In3Al2P5 [I-4m2] / PBEsol / effective mass of electrons 0.16 mₑ
MgCoO2 [Pmn21] / rigid-ion Morse (force field) (remark: without LO-TO splitting) / top zone-centre optical mode 615 cm^-1
half-Heusler TiCoAs, at 2.5 GPa / PBE / mean atomic volume 15 A^3/atom
GaTa [Cmmm] / PBEsol / lowest optical phonon frequency at Γ (imaginary shown as negative) 46.12 cm^-1
TiGe [F-43m], on the lattice of PbGe / PBE (remark: doubtful) / isotropic Poisson ratio (VRH) 0.227
HfZrO4 [R-3m], at 4.5 GPa / r2SCAN / lowest optical phonon frequency at Γ (imaginary shown as negative) 113.4 cm^-1
Ti4VCN4 [Immm] / PBEsol / D(E) averaged from about 0.2 eV below to about 0.2 eV above E_F 0.451 states/eV per atom
TiVO4 [I-4m2] / PET-OMat-S (machine-learned potential) / lowest optical phonon frequency at Γ (imaginary shown as negative) 88.60 cm^-1
Sr3RuMn2O9 [P63/mmc] / PBE+U / net magnetization 0.0 μB per atom
InGaSb2 [Cm], Cm order / MACE-MPA-0 (machine-learned potential) / enthalpy of formation -0.1 eV per atom
Cu3TaAs2I2 [Imm2] / PBEsol / mean atomic volume 24 A^3/atom
Sr2AlTaO6 [P4/mmm] / r2SCAN (remark: doubtful) / hole effective mass (harmonic mean over directions) 1.263 mₑ